Computed values

rhombohedral CaLaY2 (space group No. 166) by r2SCAN → imaginary part of the dielectric constant due to interband transitions at 0.5 eV 78, imaginary part of the dielectric constant due to interband transitions at 0.75 eV 59, imaginary part of the dielectric constant due to interband transitions at 1 eV 38, imaginary part of the dielectric constant due to interband transitions at 1.25 eV 28, imaginary part of the dielectric constant due to interband transitions at 1.5 eV 24, imaginary part of the dielectric constant due to interband transitions at 2 eV 15
LaRu2Ge2B (space group P4/mmm) by r2SCAN → imaginary part of the dielectric constant due to interband transitions at 0.5 eV 31, imaginary part of the dielectric constant due to interband transitions at 0.75 eV 26, imaginary part of the dielectric constant due to interband transitions at 1 eV 20, imaginary part of the dielectric constant due to interband transitions at 1.25 eV 19, imaginary part of the dielectric constant due to interband transitions at 1.5 eV 18, imaginary part of the dielectric constant due to interband transitions at 2 eV 12